DFT results

TaSi2 (tantalum disilicide) [#180], vacancy-assisted Sc migration, replacing tantalum, with a tantalum-site vacancy as its partner
functional: DFT-r2SCAN
remark: not checked against measurements
binding energy of the solute–vacancy pair (positive values mean binding): 0.14 eV

an extra C atom in amorphous Ru70Ta30, mean over cells, without zero-point energy
functional: RPBE on rescaled r2SCAN geometries
remark: not checked against measurements; for H in metallic glasses such barriers are mostly above the measured ones; a learned potential made the glass
permeation activation energy E_perm per atom, with bulk diamond as carbon reference: 1.01 eV
Ea,diff: 1.19 eV

dimerized Ge(100) (2×1) with a monolayer of H, one on each dimer atom, C atom (in C6H18N3Ti; bonded to 3 H and N; one of 6 alike) of the adsorbed product of the step Ge-H* + Ti(NMe2)4 → Ge-Ti(NMe2)3* + HNMe2, at a coverage of 0.78/nm²
functional: r2SCAN on r2SCAN+rVV10 geometries
remark: the product may have lower forms
Q_Bader of C (ground state): 0.42 e
Bader charge of C with the core hole (hole charge included): -0.74 e
screening electrons gained by the adsorbate with the core hole (Bader count, which overstates charge transfer): 0.19
difference between the highest and lowest initial-state C 1s shifts of like atoms: 0.14 eV

bare monoclinic-phase ZrO2 (-111) substrate, C atom (bonded to O and Co, and to O of the surface) of intact adsorbed dicobalt hexacarbonyl tert-butylacetylene, at a coverage of 0.75/nm²
functional: r2SCAN on r2SCAN+rVV10 geometries
remark: at best metastable, as a reacted form is lower; less sure, as electrons probably drifted into a level that the hole pulls down
Bader charge of C with the core hole (hole charge included): 0.46 e
screening electrons gained by the adsorbate with the core hole (Bader count, which overstates charge transfer): 0.71